## cubic K2LiCrF6 in #225
derived from r2SCAN+U and from harmonic phonons (PBEsol) results
CV per unit volume at 298 K from PBEsol harmonic phonons: 2.86 MJ/(m³·K)